Simulation summary

crystal  space group  case  functional  remark  ideal shear strength τ_max (first peak of true stress vs. strain) [GPa]
Al3Sc  #221  L12 structure, in shear on (111) along [1-10], other stresses relaxed  DFT (PBEsol)  the same calculation in r2SCAN missed its lab check  7.74